Zn3SeS2 [Cc] by an optimally tuned hybrid (PBE-based) → tuned short-range Fock exchange fraction α 34.9 %, mean-square spread of the Wannier orbital chosen for optimal tuning 2.97 Å²
kesterite-type Ag2ZnGeS4 by an optimally tuned hybrid (PBE-based) → tuned short-range Fock exchange fraction α 27.4 %, mean-square spread of the Wannier orbital chosen for optimal tuning 2.20 Å²
InAlSb2 [P-4m2] by an optimally tuned hybrid (PBE-based) → tuned short-range Fock exchange fraction α 27.5 %, mean-square spread of the Wannier orbital chosen for optimal tuning 4.56 Å²
Cd2In2O5 [R3m] by an optimally tuned hybrid (PBE-based) → tuned short-range Fock exchange fraction α 24.4 %, mean-square spread of the Wannier orbital chosen for optimal tuning 1.12 Å²
Rb2Te3 [Pnma] by an optimally tuned hybrid (PBE-based) → tuned short-range Fock exchange fraction α 36.0 %, mean-square spread of the Wannier orbital chosen for optimal tuning 2.97 Å²
Cu2Ga2Se3S [C2] by an optimally tuned hybrid (PBE-based) → tuned short-range Fock exchange fraction α 25.5 %, mean-square spread of the Wannier orbital chosen for optimal tuning 4.13 Å²
TeS4O14 [P21/c] by an optimally tuned hybrid (PBE-based) → tuned short-range Fock exchange fraction α 36.8 %, mean-square spread of the Wannier orbital chosen for optimal tuning 1.13 Å²
LaAsOS2 [P21/c] by an optimally tuned hybrid (PBE-based) → tuned short-range Fock exchange fraction α 29.3 %, mean-square spread of the Wannier orbital chosen for optimal tuning 2.22 Å²
marcasite-type RuAs2 [Pnnm], permittivity: HSE06 by an optimally tuned hybrid (PBE-based, from HSE06's permittivity) → tuned short-range Fock exchange fraction α 9.5 %, mean-square spread of the Wannier orbital chosen for optimal tuning 5.00 Å²
InAlO3 [P63/mmc] by an optimally tuned hybrid (PBE-based) → tuned short-range Fock exchange fraction α 32.1 %, mean-square spread of the Wannier orbital chosen for optimal tuning 0.97 Å²
AgBiS2 [R-3m] by an optimally tuned hybrid (PBE-based) → tuned short-range Fock exchange fraction α 17.7 %, mean-square spread of the Wannier orbital chosen for optimal tuning 3.64 Å²
SbPS4 [P-1] by an optimally tuned hybrid (PBE-based) → tuned short-range Fock exchange fraction α 28.2 %, mean-square spread of the Wannier orbital chosen for optimal tuning 3.21 Å²
LiGaSnSe4 [I-4] by an optimally tuned hybrid (PBE-based) → tuned short-range Fock exchange fraction α 31.8 %, mean-square spread of the Wannier orbital chosen for optimal tuning 2.32 Å²
orthorhombic Y2TiO5 by an optimally tuned hybrid (PBE-based) → tuned short-range Fock exchange fraction α 27.3 %, mean-square spread of the Wannier orbital chosen for optimal tuning 1.22 Å²
TiGeO4 [P-421m] by an optimally tuned hybrid (PBE-based) → tuned short-range Fock exchange fraction α 23.9 %, mean-square spread of the Wannier orbital chosen for optimal tuning 0.93 Å²
Mg2HgCdSe4 [I-42m] by an optimally tuned hybrid (PBE-based) → tuned short-range Fock exchange fraction α 35.8 %, mean-square spread of the Wannier orbital chosen for optimal tuning 2.83 Å²
ZnBeGe2N4 [Pc] by an optimally tuned hybrid (PBE-based) → tuned short-range Fock exchange fraction α 23.0 %, mean-square spread of the Wannier orbital chosen for optimal tuning 1.38 Å²
wurtzite-stannite Cu2ZnGeS4 [Pmn21] by an optimally tuned hybrid (PBE-based) → tuned short-range Fock exchange fraction α 25.1 %, mean-square spread of the Wannier orbital chosen for optimal tuning 3.74 Å²
NaSbSe2 [R-3m] by an optimally tuned hybrid (PBE-based) → tuned short-range Fock exchange fraction α 23.0 %, mean-square spread of the Wannier orbital chosen for optimal tuning 3.76 Å²
Cu2CdGeTe3S [Cm] by an optimally tuned hybrid (PBE-based) → tuned short-range Fock exchange fraction α 28.4 %, mean-square spread of the Wannier orbital chosen for optimal tuning 3.51 Å²
Ga4SnO8 [C2/m] by an optimally tuned hybrid (PBE-based) → tuned short-range Fock exchange fraction α 26.4 %, mean-square spread of the Wannier orbital chosen for optimal tuning 0.95 Å²
CuAlTe2 [I-42d] by an optimally tuned hybrid (PBE-based) → tuned short-range Fock exchange fraction α 25.9 %, mean-square spread of the Wannier orbital chosen for optimal tuning 5.15 Å²
Li2Ba2Se3 [R-3m] by an optimally tuned hybrid (PBE-based) → tuned short-range Fock exchange fraction α 38.2 %, mean-square spread of the Wannier orbital chosen for optimal tuning 2.89 Å²
MgSb2O6 [P42/mnm] by an optimally tuned hybrid (PBE-based) → tuned short-range Fock exchange fraction α 27.1 %, mean-square spread of the Wannier orbital chosen for optimal tuning 0.82 Å²
double perovskite Sr2ScSbO6 [P21/c] by an optimally tuned hybrid (PBE-based) → tuned short-range Fock exchange fraction α 26.3 %, mean-square spread of the Wannier orbital chosen for optimal tuning 1.11 Å²
SrAgP [P63/mmc] by an optimally tuned hybrid (PBE-based) → tuned short-range Fock exchange fraction α 19.3 %, mean-square spread of the Wannier orbital chosen for optimal tuning 3.68 Å²
Ba2BiNbO6 [R-3] by an optimally tuned hybrid (PBE-based) → tuned short-range Fock exchange fraction α 20.5 %, mean-square spread of the Wannier orbital chosen for optimal tuning 1.48 Å²
AlNbCl8 [Cmcm] by an optimally tuned hybrid (PBE-based) → tuned short-range Fock exchange fraction α 51.6 %, mean-square spread of the Wannier orbital chosen for optimal tuning 1.31 Å²
KLi2As [Pmmn] by an optimally tuned hybrid (PBE-based) → tuned short-range Fock exchange fraction α 35.2 %, mean-square spread of the Wannier orbital chosen for optimal tuning 3.30 Å²
CuZn3InS5 [P1] by an optimally tuned hybrid (PBE-based) → tuned short-range Fock exchange fraction α 27.2 %, mean-square spread of the Wannier orbital chosen for optimal tuning 0.66 Å²
HgZn2Te2Se [Cmc21] by an optimally tuned hybrid (PBE-based) → tuned short-range Fock exchange fraction α 32.4 %, mean-square spread of the Wannier orbital chosen for optimal tuning 3.93 Å²
Ag2GeO3 [P212121] by an optimally tuned hybrid (PBE-based) → tuned short-range Fock exchange fraction α 39.0 %, mean-square spread of the Wannier orbital chosen for optimal tuning 0.72 Å²